- ZrN in Fm-3m, isotropic in-plane tensile strain, (111) orientation, out-of-plane lattice spacing optimized: PBEsol (remark: not checked against measurements; in r2SCAN an instability sets in before the peak) ideal biaxial strength (first maximum of the true stress) 46.1 GPa, engineering strain at the ideal biaxial strength 17 %
- InAs in F-43m, isotropic in-plane tensile strain, (110) orientation, out-of-plane lattice spacing optimized: PBEsol (remark: not checked against measurements) ideal biaxial strength (first maximum of the true stress) 9.33 GPa, engineering strain at the ideal biaxial strength 16 %